Computed values

compound, space group, theory, result
Al16Rh7Hf6, Fm-3m, r2SCAN, imaginary dielectric function ε2 (interband only) at 0.5 eV 80; imaginary dielectric function ε2 (interband only) at 0.75 eV 44; imaginary dielectric function ε2 (interband only) at 1 eV 29; imaginary dielectric function ε2 (interband only) at 1.25 eV 18; imaginary dielectric function ε2 (interband only) at 1.5 eV 18; imaginary dielectric function ε2 (interband only) at 2 eV 15
GaZnAg6Sr2, C2/m, r2SCAN, imaginary dielectric function ε2 (interband only) at 3 eV 3.5; imaginary dielectric function ε2 (interband only) at 5 eV 3.6
Al3Au2NiZrSc2, Amm2, r2SCAN, imaginary dielectric function ε2 (interband only) at 0.5 eV 52; imaginary dielectric function ε2 (interband only) at 0.75 eV 36; imaginary dielectric function ε2 (interband only) at 1 eV 35; imaginary dielectric function ε2 (interband only) at 1.25 eV 31; imaginary dielectric function ε2 (interband only) at 1.5 eV 25; imaginary dielectric function ε2 (interband only) at 2 eV 19
Nb2Zr5, I4/mmm, r2SCAN, imaginary dielectric function ε2 (interband only) at 0.5 eV 91; imaginary dielectric function ε2 (interband only) at 0.75 eV 59; imaginary dielectric function ε2 (interband only) at 1 eV 43; imaginary dielectric function ε2 (interband only) at 1.25 eV 28; imaginary dielectric function ε2 (interband only) at 1.5 eV 22; imaginary dielectric function ε2 (interband only) at 2 eV 15